{"formula": "clean RuAl(110) surface", "case": "ordered monolayer of the phosphonic acid C11H26NO3P (R-PO(OH)2 → RPO3H* + ½ H2, R = 11-aminoundecyl), coverage 3.99 molecules nm⁻², 1 per surface cell", "xc": "rev-vdW-DF2", "remark": "this kind of calculation missed its lab check; r2SCAN+rVV10's magnetism here may be an artefact", "SAM thickness (uncoated surface's top atom to molecules' top atom, H atoms excluded) [angstrom]": 13.5}
{"formula": "bare (001)-oriented monoclinic ZrO2 surface", "case": "ordered monolayer of the carboxylic acid C11H5F17O2 (R-COOH → RCOO* + H*, R = 1H,1H,2H,2H-perfluorodecyl, H* on a surface anion), coverage 2.48 molecules nm⁻², 2 per surface cell", "xc": "rev-vdW-DF2", "remark": "this kind of calculation missed its lab check; includes a rearrangement of the surface", "SAM thickness (uncoated surface's top atom to molecules' top atom, H atoms excluded) [angstrom]": 10.7}
{"formula": "clean β-Ga2O3(010)", "case": "ordered monolayer of the alcohol C12H26O (R-OH → RO* + H*, R = dodecyl, H* on a surface anion), coverage 1.46 molecules nm⁻², 1 per surface cell", "xc": "rev-vdW-DF2", "remark": "this kind of calculation missed its lab check; includes a rearrangement of the surface", "SAM thickness (uncoated surface's top atom to molecules' top atom, H atoms excluded) [angstrom]": 5.7}
{"formula": "clean NiAl(110) surface", "case": "ordered monolayer of C6H6O (R-OH → RO* + ½ H2, R = phenyl), coverage 3.46 molecules nm⁻², 2 per surface cell", "xc": "rev-vdW-DF2", "remark": "this kind of calculation missed its lab check", "SAM thickness (uncoated surface's top atom to molecules' top atom, H atoms excluded) [angstrom]": 5.5}
{"formula": "bare Ir(111)", "case": "ordered monolayer of the phosphonic acid C6H2F5O3P (R-PO(OH)2 → RPO3H* + ½ H2, R = pentafluorophenyl), 2.62 molecules per nm², 1 per cell", "xc": "rev-vdW-DF2", "remark": "this kind of calculation missed its lab check", "SAM thickness (uncoated surface's top atom to molecules' top atom, H atoms excluded) [angstrom]": 8.5}
{"formula": "clean ZrN(100) surface", "case": "ordered monolayer of the carboxylic acid C11H5F17O2 (R-COOH → RCOO* + ½ H2, R = 1H,1H,2H,2H-perfluorodecyl), coverage 3.82 molecules nm⁻², 2 per surface cell", "xc": "rev-vdW-DF2", "remark": "this kind of calculation missed its lab check", "SAM thickness (uncoated surface's top atom to molecules' top atom, H atoms excluded) [angstrom]": 15.8}
{"formula": "adsorbate-free Cu(100) surface", "case": "ordered monolayer of the sulfonic acid C6H6O3S (R-SO3H → RSO3* + ½ H2, R = phenyl), coverage 5.26 molecules nm⁻², 2 per surface cell", "xc": "rev-vdW-DF2", "remark": "this kind of calculation missed its lab check", "SAM thickness (uncoated surface's top atom to molecules' top atom, H atoms excluded) [angstrom]": 7.0}
{"formula": "hydroxylated wurtzite ZnO(0001), with 5.6 bridging OH per nm²", "case": "ordered monolayer of the silanetriol C10H7F17O3Si (O-H* + R-Si(OH)3 → O-Si(OH)2R* + H2O, R = 1H,1H,2H,2H-perfluorodecyl), coverage 2.22 molecules nm⁻², 2 per surface cell", "xc": "rev-vdW-DF2", "remark": "this kind of calculation missed its lab check; the polar slab has an unscreened field; the silanes aren't cross-linked; protons moved, so the layer isn't quite the equation's product; includes a rearrangement of the surface", "SAM thickness (uncoated surface's top atom to molecules' top atom, H atoms excluded) [angstrom]": 10.4}
{"formula": "bare rutile TiO2(110)", "case": "ordered monolayer of the thiol C11H25NS (R-SH → RS* + H*, R = 11-aminoundecyl, H* on a surface anion), coverage 2.61 molecules nm⁻², 1 per surface cell", "xc": "rev-vdW-DF2", "remark": "this kind of calculation missed its lab check; sensitive to the slab's thickness", "SAM thickness (uncoated surface's top atom to molecules' top atom, H atoms excluded) [angstrom]": 7.7}
{"formula": "4H-SiC(0001):OH, with a 1:1 ratio of OH to top-layer Si atoms", "case": "ordered monolayer of the aminosilane C12H29NSi (O-H* + R-SiMe2(NMe2) → O-SiMe2R* + HNMe2, R = octyl), coverage 2.44 molecules nm⁻², 1 per surface cell", "xc": "rev-vdW-DF2", "remark": "this kind of calculation missed its lab check; on the hexagonally stacked one of this polytype's two terraces", "SAM thickness (uncoated surface's top atom to molecules' top atom, H atoms excluded) [angstrom]": 8.2}
{"formula": "adsorbate-free Rh(111) surface", "case": "ordered monolayer of the carboxylic acid C13H23F3O2 (R-COOH → RCOO* + ½ H2, R = 12,12,12-trifluorododecyl), coverage 4.02 molecules nm⁻², 1 per surface cell", "xc": "rev-vdW-DF2", "remark": "this kind of calculation missed its lab check", "SAM thickness (uncoated surface's top atom to molecules' top atom, H atoms excluded) [angstrom]": 15.1}
{"formula": "adsorbate-free Ag(111) surface", "case": "ordered monolayer of the carboxylic acid C3H6O2 (R-COOH → RCOO* + ½ H2, R = ethyl), coverage 3.97 molecules nm⁻², 2 per surface cell", "xc": "rev-vdW-DF2", "remark": "this kind of calculation missed its lab check", "SAM thickness (uncoated surface's top atom to molecules' top atom, H atoms excluded) [angstrom]": 4.4}